Simulation summary

With optB88-vdW, we obtain for a 2D slab of PdNb2S2Se4 (space group C2/m) (1 ML) a near-Fermi-level density of states (DOS, window half-width ≈ 0.2 eV) of 0.186 states/eV per atom. With r²SCAN, we obtain for a Ga dopant on an Al site (Ga(Al)) (next to 1 Ag, 6 Al and 5 Cu) in Ag3Cu2Al5 intermetallic (space group Cm) (1 of 15 replaced) a near-Fermi-level density of states (DOS, window half-width ≈ 0.4 eV) of 0.244 states/eV per atom. Calculations on the (101) face of Nb5W4Al intermetallic (space group P4/mmm) (t_film = 9.5 Å) with PBEsol yield an E_surf of 3.3 J/m². With r2SCAN+D3(BJ)-ATM, we obtain for the (001) surface of MgY2 (space group Cmcm) (5.4 Å film) a work function of 3.3 eV. With r2SCAN+SOC, we obtain for a Pb dopant on a Ga site (Pb(Ga)) (site 1 of 3) in Ga5Al2Sb7 (gallium aluminum antimonide) (space group P1) (1 of 10 replaced) (remark: doubtful: it includes the strain energy of another functional's geometry) a substitutional energy of 1.3 eV. Calculations on an In dopant on a Zn site (In(Zn)) (8-fold site) in Ca3Zn4 intermetallic (space group C2/m) (1 of 20 replaced) with r²SCAN yield a substitutional energy of -0.6 eV. With r²SCAN, we obtain for Fe substituting for Mn in Mn2CoNi9 (space group P4/mmm) (1 in 8) a unit-cell parameter a of 3.521 Å, a c-axis lattice parameter of 10.62 Å, a mean dopant–neighbour distance over the 12 closest atoms of 2.487 Å and a change in average atomic volume of -0.164 %. With revTPSS, we obtain for Nb substituting for Al in AgAlO2 (space group Pna21) (1 in 8) (remark: doubtful: it includes the strain energy of another functional's geometry) a substitutional energy of 2.0 eV. With PET-OMat-S (machine-learned potential), we obtain for CaMg5Zn2 (space group Immm) (remark: doubtful: it relaxed to a cell whose proportions differ from the given one's by over 8%) a G_VRH of 17.49 GPa, a Young's modulus (Voigt–Reuss–Hill average) of 44.81 GPa, a highest phonon frequency at q = 0 for the cell used in the calculation of 254.9 cm⁻¹, a polycrystalline Poisson's ratio ν (Hill average) of 0.281, a longitudinal wave velocity of the polycrystalline aggregate of 4.663 km/s and an isotropic aggregate VS of 2.574 km/s. Calculations on boron substituting for zinc (site 2 of 2) in CdZn2Te3 (space group C2221, No. 20) (substituted fraction x = 1/8) with GAM (remark: doubtful) yield a total spin moment per cell of 0.108 Bohr magnetons and a largest local magnetic moment (spin contribution) of 0.020 Bohr magnetons. With PBEsol, we obtain for Cu2Hg4Al2Te3Se5 (space group Pm) a mean atomic volume of 27 Å³/atom. With LDA, we obtain for a Pb dopant on an Ag site (Pb(Ag)) in Ti3Ag2 intermetallic (space group I4/mmm) (1 of 18 replaced) (remark: doubtful: it includes the strain energy of another functional's geometry) a substitutional energy of 0.1 eV.